| Formula | Symmetry | System | Functional | Result |
|---|---|---|---|---|
| Al3SbO6 | C2/m | - | r²SCAN+rVV10 | calculated smallest direct gap 3.37 eV |
| PtBe2B2 | Aea2, #41 | - | HSE06 | calculated smallest direct gap 1.92 eV; calculated band gap in the presence of spin-orbit coupling 1.64 eV |
| BaInBi | P3m1, #156 | - | HSE06 | calculated smallest direct gap 0.69 eV |
| Bi2TcO5 | P4/ncc | - | HSE06 | calculated smallest direct gap 1.88 eV |
| InTaS4 | P2/c, #13 | - | HSE06+D3 | calculated smallest direct gap 1.08 eV; mass per unit volume 5.65 g/cm3 |
| In2MoO6 | P21/c, #14 | nonmagnetic calculation | r2SCAN | calculated smallest direct gap 2.72 eV |
| ZrVSbO7 | Pnma | - | r²SCAN+rVV10 | calculated smallest direct gap 3.60 eV |
| Hf2MoO7 | P-1 | - | r²SCAN+rVV10 | calculated smallest direct gap 2.91 eV |